{"compound": "Rh", "space_group": "Fm-3m, #225", "system": "random substitution of rhodium by silver, 2.9 per 100 lattice sites", "method": "DFT (PBEsol)", "minimum Ag–Ag nearest-neighbor distance [Å]": 2.68, "closest Ag···Rh contact [Å]": 2.67, "minimum Rh–Rh nearest-neighbor distance [Å]": 2.59}